v2-sregTM run on BaPd4B [Pnma], (001) surface, 11.9 Å film finished: DOS near EF (about ±0.2 eV) = 0.271 states/eV per atom
PBEsol run on CrIrCo2(010) [Cmcm], d_slab = 8.8 Å (remark: doubtful) finished: DOS near EF (about ±0.2 eV) = 1.473 states/eV per atom, spin polarization near EF = 22.45 %, largest atomic spin magnetic moment = 1.907 Bohr magnetons
HSE06 run on TaNi3, (0001) slab, ~13 Å thick, outermost Ni replaced by Co (remark: doubtful: the result may owe much to the strain of another method's geometry) finished: DOS near EF (about ±0.2 eV) = 0.262 states/eV per atom, spin polarization near EF = 4.35 %
HSE06 run on Mg2RuIn [P63/mmc], (0001) surface, 16.7 Å film finished: DOS near EF (about ±0.2 eV) = 0.451 states/eV per atom
PBEsol run on CaIr2RhAl4(10-10) [R-3m], d_slab = 4.9 Å finished: DOS near EF (about ±0.2 eV) = 0.514 states/eV per atom
r²SCAN run on Ti2PtAgAl2(11-20) [P-6m2], d_slab = 6.6 Å finished: DOS near EF (about ±0.2 eV) = 0.954 states/eV per atom
HISS run on Y2FeCo3(10-10) [P6_3/mmc], d_slab = 4.4 Å (remark: doubtful: the cells may be in different spin or electronic states, so their differences needn't come from the stated change) finished: DOS near EF (about ±0.2 eV) = 0.259 states/eV per atom, spin polarization near EF = 4.08 %, largest atomic spin magnetic moment = 3.119 Bohr magnetons
r²SCAN run on Sn2MnTe4 [C2/m] finished: DOS near EF (about ±0.2 eV) = 0.340 states/eV per atom, spin polarization near EF = 6.69 %, largest atomic spin magnetic moment = 3.960 Bohr magnetons